Computed values

Bi/K co-doped perovskite SrHfO3 (1 Bi_Sr + 1 K_Sr per 8 f.u.), most stable configuration found, stress-free, Pm symmetry, pseudocubic setting (a ≤ b ≤ c) / r²SCAN+rVV10 (remark: this method missed its lab check; the cell is polar, so this may be a frozen ferroelectric's response) / soft-mode frequency along a 51 cm-1 / soft-mode frequency along b 37 cm-1 / soft-mode frequency along c 63 cm-1 / soft-mode share of the ionic permittivity along a 0.18 / soft-mode share of the ionic permittivity along b 0.46 / soft-mode share of the ionic permittivity along c 0.16